Calculated properties

the reaction Ru(PhEt)(chd)(g) + 5 CH3CH2OH(g) → Ru(s) + 5 CH3CHO(g) + 7 C2H4(g), PhEt: ethylbenzene, chd: 1,3-cyclohexadiene / r2SCAN+rVV10//rev-vdW-DF2 (remark: this method missed its lab check, putting depositions too far uphill) / E$_{elec}$(products) − E$_{elec}$(reactants) 6.79 eV / Gibbs reaction energy at 200 °C, all gases at 1 bar each 0.86 eV / Gibbs reaction energy at 300 °C, all gases at 1 bar each -0.20 eV / Gibbs reaction energy at 400 °C, all gases at 1 bar each -1.25 eV
reaction Co(EtCp)2(g) + Al(CH3)3(g) → CoAl(s) + 31/14 cyclo[C(CHCH3)CHCHCHCH](g) + 23/14 H2(g) + 3/2 CH4(g) / rev-vdW-DF2 (remark: this method missed its lab check, putting depositions too far uphill) / E$_{elec}$(products) − E$_{elec}$(reactants) 0.57 eV / Gibbs reaction energy at 200 °C, all gases at 1 bar each -1.66 eV / Gibbs reaction energy at 300 °C, all gases at 1 bar each -2.05 eV / Gibbs reaction energy at 400 °C, all gases at 1 bar each -2.44 eV
reaction Co(acac)3(g) + Si2H6(g) → CoSi2(s) + 2 CH3CCH(g) + 3 CH2CO(g) + 3 CO(g) + 13/2 H2(g), acac: acetylacetonate / optB88-vdW//rev-vdW-DF2 (remark: this method missed its lab check, putting depositions too far uphill) / E$_{elec}$(products) − E$_{elec}$(reactants) 11.86 eV / Gibbs reaction energy at 200 °C, all gases at 1 bar each 1.48 eV / Gibbs reaction energy at 300 °C, all gases at 1 bar each -0.36 eV / Gibbs reaction energy at 400 °C, all gases at 1 bar each -2.19 eV
reaction ScCp3(g) + 63/5 Al(CH3)2Cl(g) → Al3Sc(s) + 33/10 AlCp(g) + 63/10 Al(CH3)Cl2(g) + 3/2 H2(g) + 87/5 CH3(g) / optB88-vdW//rev-vdW-DF2 (remark: this method missed its lab check, putting depositions too far uphill) / E$_{elec}$(products) − E$_{elec}$(reactants) 36.95 eV / Gibbs reaction energy at 200 °C, all gases at 1 bar each 26.07 eV / Gibbs reaction energy at 300 °C, all gases at 1 bar each 24.20 eV / Gibbs reaction energy at 400 °C, all gases at 1 bar each 22.35 eV
reaction Mo((CH3)3CN)2Cl2(g) + 2/3 NH3(g) → Mo(s) + 2 CH3C(CH2)CH3(g) + H2(g) + 4/3 N2(g) + 2 HCl(g) / rev-vdW-DF2 (remark: this method missed its lab check, putting depositions too far uphill) / E$_{elec}$(products) − E$_{elec}$(reactants) 3.50 eV / Gibbs reaction energy at 200 °C, all gases at 1 bar each -0.33 eV / Gibbs reaction energy at 300 °C, all gases at 1 bar each -1.00 eV / Gibbs reaction energy at 400 °C, all gases at 1 bar each -1.67 eV
reaction Rh(acac)(cod)(g) + 41/6 Zn(C2H5)2(g) → Rh(s) + 41/6 Zn(g) + CH2CO(g) + 56/3 C2H4(g) + CO(g) + 16/3 H2(g), acac: acetylacetonate, cod: 1,5-cyclooctadiene / RPBE//rev-vdW-DF2 (remark: this method missed its lab check, putting depositions too far uphill) / E$_{elec}$(products) − E$_{elec}$(reactants) 15.49 eV / Gibbs reaction energy at 200 °C, all gases at 1 bar each -2.95 eV / Gibbs reaction energy at 300 °C, all gases at 1 bar each -6.34 eV / Gibbs reaction energy at 400 °C, all gases at 1 bar each -9.70 eV
net reaction Ni(PF$_{3}$)$_{4}$(g) + 2SiHCl$_{3}$(g) + 2H$_{2}$(g) = NiSi$_{2}$(s) + 4PF$_{3}$(g) + 6HCl(g) / rev-vdW-DF2 (remark: this method missed its lab check, putting depositions too far uphill) / E$_{elec}$(products) − E$_{elec}$(reactants) 5.31 eV / Gibbs reaction energy at 200 °C, all gases at 1 bar each 1.47 eV / Gibbs reaction energy at 300 °C, all gases at 1 bar each 0.73 eV / Gibbs reaction energy at 400 °C, all gases at 1 bar each 0.01 eV
the reaction 3/2 NiAl(s) + Ni(CH2CHCH2)Cp(g) → 1/2 Ni5Al3(s) + 11/2 C(s) + 5/2 CH4(g) / RPBE//rev-vdW-DF2 (remark: this method missed its lab check, putting depositions too far uphill) / E$_{elec}$(products) − E$_{elec}$(reactants) -3.86 eV / Gibbs reaction energy at 200 °C, all gases at 1 bar each -4.56 eV / Gibbs reaction energy at 300 °C, all gases at 1 bar each -4.69 eV / Gibbs reaction energy at 400 °C, all gases at 1 bar each -4.82 eV
the reaction Mo((CH3)3CN)2(N(CH3)2)2(g) + Si2Cl6(g) + 4 H2(g) → MoSi2(s) + 2 CH3C(CH2)CH3(g) + 2 CH3NCH2(g) + 6 HCl(g) + 2 NH3(g) / RPBE//rev-vdW-DF2 (remark: this method missed its lab check, putting depositions too far uphill) / E$_{elec}$(products) − E$_{elec}$(reactants) 3.62 eV / Gibbs reaction energy at 200 °C, all gases at 1 bar each -1.09 eV / Gibbs reaction energy at 300 °C, all gases at 1 bar each -2.03 eV / Gibbs reaction energy at 400 °C, all gases at 1 bar each -2.97 eV
reaction 9/2 Mo3Si(s) + Mo(PF3)6(g) → 17/4 Mo3P(s) + 7/4 MoP(s) + 9/2 SiF4(g) / r2SCAN+rVV10//rev-vdW-DF2 (remark: this method missed its lab check, putting depositions too far uphill) / E$_{elec}$(products) − E$_{elec}$(reactants) -14.80 eV / Gibbs reaction energy at 200 °C, all gases at 1 bar each -17.44 eV / Gibbs reaction energy at 300 °C, all gases at 1 bar each -17.94 eV / Gibbs reaction energy at 400 °C, all gases at 1 bar each -18.43 eV
the reaction 1.321 TaSi2(s) + TaF5(g) → 0.4643 Ta5Si3(s) + 5/4 SiF4(g) / optB88-vdW//rev-vdW-DF2 (remark: this method missed its lab check, putting depositions too far uphill) / E$_{elec}$(products) − E$_{elec}$(reactants) -1.34 eV / Gibbs reaction energy at 200 °C, all gases at 1 bar each -1.32 eV / Gibbs reaction energy at 300 °C, all gases at 1 bar each -1.33 eV / Gibbs reaction energy at 400 °C, all gases at 1 bar each -1.33 eV
reaction Ti(N(CH3)2)2Cl2(g) + 13 AlH(CH3)2(g) → Al3Ti(s) + 2 Al(N(CH3)2)(CH3)2(g) + 6 Al(CH3)3(g) + 2 Al(CH3)2Cl(g) + 13/2 H2(g) / rev-vdW-DF2 (remark: this method missed its lab check, putting depositions too far uphill) / E$_{elec}$(products) − E$_{elec}$(reactants) -6.90 eV / Gibbs reaction energy at 200 °C, all gases at 1 bar each -6.68 eV / Gibbs reaction energy at 300 °C, all gases at 1 bar each -6.70 eV / Gibbs reaction energy at 400 °C, all gases at 1 bar each -6.72 eV
the reaction Ta(N(CH3)2)5(g) + 3/2 [AlCl3]2(g) + 2 H2(g) → Al3Ta(s) + 5 CH3NCH2(g) + 9 HCl(g) / optB88-vdW//rev-vdW-DF2 (remark: this method missed its lab check, putting depositions too far uphill) / E$_{elec}$(products) − E$_{elec}$(reactants) 17.72 eV / Gibbs reaction energy at 200 °C, all gases at 1 bar each 9.95 eV / Gibbs reaction energy at 300 °C, all gases at 1 bar each 8.52 eV / Gibbs reaction energy at 400 °C, all gases at 1 bar each 7.09 eV
the reaction 2 RuCp2(g) + 3 SiHCl3(g) + 13 H2(g) → Ru2Si3(s) + 10 C2H4(g) + 9 HCl(g) / rev-vdW-DF2 (remark: this method missed its lab check, putting depositions too far uphill) / E$_{elec}$(products) − E$_{elec}$(reactants) 3.26 eV / Gibbs reaction energy at 200 °C, all gases at 1 bar each 2.12 eV / Gibbs reaction energy at 300 °C, all gases at 1 bar each 1.60 eV / Gibbs reaction energy at 400 °C, all gases at 1 bar each 1.12 eV
reaction Nb(CH3O)5(g) + 8 SiH2I2(g) → NbSi2(s) + 5 SiI3OCH3(g) + SiH3I(g) + 13/2 H2(g) / RPBE//rev-vdW-DF2 (remark: this method missed its lab check, putting depositions too far uphill) / E$_{elec}$(products) − E$_{elec}$(reactants) -1.97 eV / Gibbs reaction energy at 200 °C, all gases at 1 bar each -3.42 eV / Gibbs reaction energy at 300 °C, all gases at 1 bar each -3.69 eV / Gibbs reaction energy at 400 °C, all gases at 1 bar each -3.98 eV
reaction Ti(N(CH3)2)4(g) + 4 SiHCl3(g) → TiSi2(s) + 2 SiCl4(g) + 4 CH3NCH2(g) + 2 H2(g) + 4 HCl(g) / r2SCAN+rVV10//rev-vdW-DF2 (remark: this method missed its lab check, putting depositions too far uphill) / E$_{elec}$(products) − E$_{elec}$(reactants) 8.75 eV / Gibbs reaction energy at 200 °C, all gases at 1 bar each 3.62 eV / Gibbs reaction energy at 300 °C, all gases at 1 bar each 2.71 eV / Gibbs reaction energy at 400 °C, all gases at 1 bar each 1.79 eV
reaction 5/2 Mo(s) + CO(g) → Mo2C(s) + 1/2 MoO2(s) / r2SCAN+rVV10//rev-vdW-DF2 (remark: not checked against measurements) / E$_{elec}$(products) − E$_{elec}$(reactants) -3.11 eV / Gibbs reaction energy at 200 °C, all gases at 1 bar each -2.20 eV / Gibbs reaction energy at 300 °C, all gases at 1 bar each -2.02 eV / Gibbs reaction energy at 400 °C, all gases at 1 bar each -1.84 eV
reaction Ta((CH3)3CN)(N(CH3)2)3(g) + 3 SiH2Cl2(g) → TaSi2(s) + CH3C(CH2)CH3(g) + 2 CH3NCH2(g) + SiCl2(g) + 2 HCN(g) + 9/2 H2(g) + 4 HCl(g) / optB88-vdW//rev-vdW-DF2 (remark: this method missed its lab check, putting depositions too far uphill) / E$_{elec}$(products) − E$_{elec}$(reactants) 11.49 eV / Gibbs reaction energy at 200 °C, all gases at 1 bar each 3.33 eV / Gibbs reaction energy at 300 °C, all gases at 1 bar each 1.89 eV / Gibbs reaction energy at 400 °C, all gases at 1 bar each 0.43 eV
reaction 2 Ir(acac)(CO)2(g) + 11 AlH3(N(CH3)3)(g) → Ir2Al9(s) + 2 AlH2(acac)(g) + 11 N(CH3)3(g) + 4 CO(g) + 29/2 H2(g), acac: acetylacetonate / optB88-vdW//rev-vdW-DF2 (remark: this method missed its lab check, putting depositions too far uphill) / E$_{elec}$(products) − E$_{elec}$(reactants) -3.95 eV / Gibbs reaction energy at 200 °C, all gases at 1 bar each -15.73 eV / Gibbs reaction energy at 300 °C, all gases at 1 bar each -17.99 eV / Gibbs reaction energy at 400 °C, all gases at 1 bar each -20.26 eV
the reaction 33/2 Mo(s) + MoCp(CO)2(NO)(g) → 7 Mo2C(s) + Mo2N(s) + 3/2 MoO2(s) + 5/2 H2(g) / RPBE//rev-vdW-DF2 (remark: this method missed its lab check, putting depositions too far uphill) / E$_{elec}$(products) − E$_{elec}$(reactants) -6.62 eV / Gibbs reaction energy at 200 °C, all gases at 1 bar each -7.49 eV / Gibbs reaction energy at 300 °C, all gases at 1 bar each -7.50 eV / Gibbs reaction energy at 400 °C, all gases at 1 bar each -7.54 eV
the reaction Ni(tmeda)Cl2(g) + 2 SiH2Cl2(g) → NiSi(s) + tmeda(g) + SiCl2(g) + 4 HCl(g), tmeda: tetramethylethylenediamine / RPBE//rev-vdW-DF2 (remark: this method missed its lab check, putting depositions too far uphill) / E$_{elec}$(products) − E$_{elec}$(reactants) 2.15 eV / Gibbs reaction energy at 200 °C, all gases at 1 bar each -0.16 eV / Gibbs reaction energy at 300 °C, all gases at 1 bar each -0.60 eV / Gibbs reaction energy at 400 °C, all gases at 1 bar each -1.03 eV
reaction 38/3 CuAl2(s) + Cu(P(CH3)3)Cp(g) → 8/3 Al4C3(s) + 41/3 CuAl(s) + AlP(s) + 7 H2(g) / r2SCAN+rVV10//rev-vdW-DF2 (remark: this method missed its lab check, putting depositions too far uphill) / E$_{elec}$(products) − E$_{elec}$(reactants) -5.61 eV / Gibbs reaction energy at 200 °C, all gases at 1 bar each -9.37 eV / Gibbs reaction energy at 300 °C, all gases at 1 bar each -9.83 eV / Gibbs reaction energy at 400 °C, all gases at 1 bar each -10.30 eV
reaction 2 Rh(s) + SiH4(g) → Rh2Si(s) + 2 H2(g) / RPBE//rev-vdW-DF2 (remark: not checked against measurements) / E$_{elec}$(products) − E$_{elec}$(reactants) -2.12 eV / Gibbs reaction energy at 200 °C, all gases at 1 bar each -2.65 eV / Gibbs reaction energy at 300 °C, all gases at 1 bar each -2.75 eV / Gibbs reaction energy at 400 °C, all gases at 1 bar each -2.85 eV
reaction IrF6(g) + B2H6(g) → Ir(s) + 2 BF3(g) + 3 H2(g) / r2SCAN+rVV10//rev-vdW-DF2 (remark: this method missed its lab check, putting depositions too far uphill) / E$_{elec}$(products) − E$_{elec}$(reactants) -12.34 eV / Gibbs reaction energy at 200 °C, all gases at 1 bar each -14.41 eV / Gibbs reaction energy at 300 °C, all gases at 1 bar each -14.78 eV / Gibbs reaction energy at 400 °C, all gases at 1 bar each -15.15 eV